Formula	Space group	Theory	Remark	Energy difference ΔE with respect to the Imm2 ordered configuration [meV/atom]
indium gallium nitride In2GaN3	#9	LDA	doubtful: it includes the strain energy of another functional's geometry	-4.226
titanium tungsten tantalum carbide TiWTaC3	#12	PW91	doubtful: it includes the strain energy of another functional's geometry	3.482